DFT results

| compound | space group | functional | reflectance at 450 nm [%] | reflectance at 550 nm [%] | reflectance at 633 nm [%] | reflectance at 650 nm [%] |
|---|---|---|---|---|---|---|
| V2ZnC | R3m | r2SCAN | 50 | 54 | 51 | 53 |